Simulation summary

Within TM, YbGdCu4 in No. 119 (remark: doubtful: it includes the strain energy of another functional's geometry) is found to have an alloy formation enthalpy from the Fd-3m parent compounds YbCu2 and GdCu2 of -6.875 meV per atom.